DFT results

crystal & space group & case & method & remark & result \\
\hline
wurtzite ZnO with Cd on 25% of the cation sites & - & (0001) film at -3% biaxial strain, one quasi-random Zn36Cd12O48 cell, lowest unconstrained path found for polarization reversal in 48 formula units & r2SCAN+rVV10 & - & volume per cation site (at the transition state) 25.16 Å³; c/a ratio (at the transition state) 1.741; calculated band gap (at the transition state) 0.67 eV \\
ferroelectric LiNbO3 & R3c & interstitial B & HSE06 hybrid DFT & a lower state may be missing; a less sure level; the host's gap is unsure; this method missed its lab check & transition level below conduction band (+3/+2) 0.90 eV \\
gas-phase silylation reaction HfF4 + SiHCl3 → Hf(SiCl3)F3 + HF & - & - & r2SCAN-D4//ωB97X-D3(BJ) & not checked against measurements; an atom bridges the metal and another atom in the product & reaction enthalpy at 298 K 220.3 kJ/mol \\
gas-phase TS for protolytic formation of Pt(CH3CH2O)Cl(CO)2 from PtCl2(CO)2 and CH3CH2OH with release of HCl & - & singlet-state reaction & ωB97X-D3(BJ) & - & magnitude of the imaginary frequency 132 cm-1; total Hirshfeld charge on the first reactant's atoms -0.08 e \\